{"formula": "Cu3Au-type Pt₃V", "case": "+3% uniaxial strain along [001], other dimensions held", "xc": "HSE", "remark": "without LO-TO splitting", "highest phonon wavenumber at q = 0 (without LO–TO splitting) [cm-1]": 189}
{"formula": "RbTl2NbSe4", "sg": "I-42m", "xc": "r²SCAN", "remark": "without LO-TO splitting", "highest phonon wavenumber at q = 0 (without LO–TO splitting) [cm-1]": 313}
{"formula": "hexagonal AuZn₄Zr", "sg": "P6/mmm", "case": "-0.8% biaxial strain in the (11-20) plane", "xc": "PET-MAD-S 1.6 (machine-learned potential)", "remark": "without LO-TO splitting", "highest phonon wavenumber at q = 0 (without LO–TO splitting) [cm-1]": 236}
{"formula": "Pd3Cu5", "sg": "Cmmm", "xc": "r²SCAN", "remark": "without LO-TO splitting", "highest phonon wavenumber at q = 0 (without LO–TO splitting) [cm-1]": 242}
{"formula": "TlAlF4", "sg": "P4/mmm", "xc": "r²SCAN", "remark": "without LO-TO splitting", "highest phonon wavenumber at q = 0 (without LO–TO splitting) [cm-1]": 638}
{"formula": "tetragonal Al₂IrMo₃Ta₂", "sg": "P4mm", "xc": "MACE-MPA-0 (machine-learned potential)", "remark": "without LO-TO splitting", "highest phonon wavenumber at q = 0 (without LO–TO splitting) [cm-1]": 269}
{"formula": "tetragonal Au₂ScSn", "sg": "P4/mmm", "xc": "LDA", "remark": "without LO-TO splitting", "highest phonon wavenumber at q = 0 (without LO–TO splitting) [cm-1]": 230}
{"formula": "tetragonal AlCuMg₂Se₄", "sg": "I-42m", "case": "-1.5% biaxial strain in the (100) plane", "xc": "PET-OMAD-S (machine-learned potential)", "remark": "without LO-TO splitting", "highest phonon wavenumber at q = 0 (without LO–TO splitting) [cm-1]": 347}
{"formula": "In2SSe2", "sg": "Cm", "xc": "SevenNet-0 (machine-learned potential)", "remark": "without LO-TO splitting", "highest phonon wavenumber at q = 0 (without LO–TO splitting) [cm-1]": 265}
{"formula": "monoclinic GeSi₂Sn", "sg": "Cc", "case": "+2% uniaxial strain along [001], other dimensions held", "xc": "HSEsol", "remark": "without LO-TO splitting", "highest phonon wavenumber at q = 0 (without LO–TO splitting) [cm-1]": 481}
{"formula": "BSb", "sg": "P42/mnm", "xc": "HISS", "remark": "without LO-TO splitting", "highest phonon wavenumber at q = 0 (without LO–TO splitting) [cm-1]": 710}
{"formula": "hexagonal PdTe", "case": "-1.2% uniaxial strain along [1-100]", "xc": "r²SCAN", "remark": "without LO-TO splitting", "highest phonon wavenumber at q = 0 (without LO–TO splitting) [cm-1]": 165}
{"formula": "monoclinic HgPb₂S₅Sn₂", "sg": "Cm", "case": "+1.5% biaxial strain in the (010) plane", "xc": "r²SCAN", "remark": "without LO-TO splitting", "highest phonon wavenumber at q = 0 (without LO–TO splitting) [cm-1]": 324}
{"formula": "CdMg2S2Se", "sg": "Imm2", "xc": "r²SCAN", "remark": "without LO-TO splitting", "highest phonon wavenumber at q = 0 (without LO–TO splitting) [cm-1]": 340}
{"formula": "trigonal Cd₃HgTe₆Zn₂", "sg": "P3m1", "case": "at 1 GPa", "xc": "r²SCAN", "remark": "without LO-TO splitting", "highest phonon wavenumber at q = 0 (without LO–TO splitting) [cm-1]": 192}
{"formula": "monoclinic Mo₂S₄Te₂W", "sg": "Cm", "case": "+1% uniaxial strain along [010]", "xc": "r²SCAN+D3(BJ)", "remark": "without LO-TO splitting", "highest phonon wavenumber at q = 0 (without LO–TO splitting) [cm-1]": 429}
{"formula": "orthorhombic NO₄Rb₂Tl", "sg": "Imm2", "xc": "r²SCAN", "remark": "without LO-TO splitting", "highest phonon wavenumber at q = 0 (without LO–TO splitting) [cm-1]": 901}
{"formula": "monoclinic Co₃NiRh₂", "sg": "C2/m", "case": "+2% uniaxial strain along [001]", "xc": "r²SCAN", "remark": "without LO-TO splitting", "highest phonon wavenumber at q = 0 (without LO–TO splitting) [cm-1]": 270}
{"formula": "orthorhombic Li₂Se₃Si", "sg": "Imm2", "xc": "SevenNet-l3i5 (machine-learned potential)", "remark": "without LO-TO splitting", "highest phonon wavenumber at q = 0 (without LO–TO splitting) [cm-1]": 463}
{"formula": "Y2Co2Te", "sg": "P-6m2", "xc": "r²SCAN", "remark": "doubtful; without LO-TO splitting", "highest phonon wavenumber at q = 0 (without LO–TO splitting) [cm-1]": 270}
{"formula": "tetragonal SrTe₃", "sg": "P4/mbm", "xc": "GGA-PBEsol", "remark": "without LO-TO splitting", "highest phonon wavenumber at q = 0 (without LO–TO splitting) [cm-1]": 155}
{"formula": "PoTeSe4", "sg": "P2/m", "xc": "BEEF-vdW", "remark": "without LO-TO splitting", "highest phonon wavenumber at q = 0 (without LO–TO splitting) [cm-1]": 199}
{"formula": "CrB-type GeY", "sg": "Cmcm", "xc": "HSE", "remark": "without LO-TO splitting", "highest phonon wavenumber at q = 0 (without LO–TO splitting) [cm-1]": 211}
{"formula": "orthorhombic MoRhV₆", "sg": "Cmmm", "xc": "GGA-PBEsol", "remark": "without LO-TO splitting", "highest phonon wavenumber at q = 0 (without LO–TO splitting) [cm-1]": 311}
{"formula": "tetragonal Ag₃RuY₄", "sg": "P4/mmm", "xc": "GGA-PBEsol", "remark": "without LO-TO splitting", "highest phonon wavenumber at q = 0 (without LO–TO splitting) [cm-1]": 203}
{"formula": "tetragonal Cl₂FRb", "sg": "P4/mmm", "case": "+0.5% uniaxial strain along [100]", "xc": "r²SCAN", "remark": "without LO-TO splitting", "highest phonon wavenumber at q = 0 (without LO–TO splitting) [cm-1]": 446}
{"formula": "orthorhombic O₃SnSr", "sg": "Cmcm", "case": "+0.8% uniaxial strain along [100]", "xc": "r²SCAN", "remark": "without LO-TO splitting", "highest phonon wavenumber at q = 0 (without LO–TO splitting) [cm-1]": 678}
{"formula": "In4NP2Sb", "sg": "P3m1", "xc": "PET-MAD-S 1.6 (machine-learned potential)", "remark": "without LO-TO splitting", "highest phonon wavenumber at q = 0 (without LO–TO splitting) [cm-1]": 525}
{"formula": "rhombohedral ClNaSeSr", "sg": "R3m", "xc": "GGA-PBEsol", "remark": "without LO-TO splitting", "highest phonon wavenumber at q = 0 (without LO–TO splitting) [cm-1]": 183}
{"formula": "cubic Au₃Se₄Ta", "sg": "P-43m", "xc": "GGA-PBEsol", "remark": "without LO-TO splitting", "highest phonon wavenumber at q = 0 (without LO–TO splitting) [cm-1]": 237}
{"formula": "trigonal AuPd₂Sn₂", "sg": "P-3m1", "xc": "GGA-PBEsol", "remark": "without LO-TO splitting", "highest phonon wavenumber at q = 0 (without LO–TO splitting) [cm-1]": 177}
{"formula": "chalcopyrite BCuSe₂", "case": "-3% biaxial strain in the (100) plane", "xc": "HSE", "remark": "without LO-TO splitting", "highest phonon wavenumber at q = 0 (without LO–TO splitting) [cm-1]": 637}